Calculated properties

- SeO$_2$ in Pmc2$_1$: PET-OMat-S+D3(BJ) (machine-learned potential) lowest optical phonon at the zone centre (negative if imaginary) 25.01 cm⁻¹
- Ti$_2$SiN in R$\bar{3}$m: PET-OMAD-S (machine-learned potential) shear modulus (Hill average) 66.56 GPa, Young's modulus (Hill average) 177.8 GPa, elastic constant C11 279.8 GPa, elastic constant C12 118.1 GPa, elastic constant C13 123.0 GPa, elastic constant C33 345.9 GPa